AgBaTeF (P4/nmm), vacancy on the F sublattice
functional: HSE06
transition level above valence band (+1/0): 1.57 eV
transition level below conduction band (+1/0): 0.95 eV

α-quartz silicon(IV) oxide, Crᵢ migration, neutral charge state, unpaired electrons: 4
functional: RPA+ on r2SCAN's orbitals
remark: this method missed its lab check
migration barrier (along [0 0 1]): 1.02 eV

La₃NS₃ (Pnma), (001) face, terminated by half a plane of S, with S beneath
functional: r²SCAN
theoretical gap at face: 1.37 eV

TlLa₃C (Pm3̄m), (111) face, terminated by half a plane of C, with La₃Tl beneath
functional: r²SCAN
tensile surface stress averaged over directions: 0.9 N/m

ZnS₂ (zinc disulfide) (Pa3̄), (210) face, terminated by half a plane of Zn, with S beneath, from the bulk band edges
functional: HSE06
ionization potential: 5.94 eV

Ga₃Co₁₃ (Amm2), (111) face, Co₆Ga₂-terminated, with Co₇Ga beneath
functional: r²SCAN
work function: 4.78 eV

Sr₂SnO₄ (distrontium stannate) (Cmce), (001) face, terminated by half a plane of O, with O beneath
functional: r²SCAN
filled surface states above valence top: 0.31 eV
empty surface states below conduction bottom: 0.49 eV
tensile surface stress averaged over directions: 0.7 N/m

BaTe2O6 (Cmcm), (110) surface, ending in O (out of BaO) over Te, 2 O, Ba (out of BaO) and 2 O, from the bulk band edges
functional: HSE06
ionization potential: 6.52 eV

Sr₃Te₂Se (P3̄m1), (101̄2) face, Sr₃Te₂Se-terminated, with Sr₃Te₂Se beneath, from the bulk band edges
functional: HSE06
ionization potential: 4.82 eV

In₂Sr₅P₆ (Pbam), (100) face, P-terminated, with Sr beneath, from the bulk band edges
functional: HSE06
ionization potential: 3.80 eV

Al₂Ni₄Y₃ (C2/m), (010) face, Al2Ni4Y3-terminated, with Al2Ni4Y3 beneath
functional: r²SCAN
surface energy: 1.65 J/m2

monoclinic Y₄Al₂O₉, Al_Y + Y_Al antisite pair, charge: 0
functional: r²SCAN
energy to exchange two nearby atoms: 2.90 eV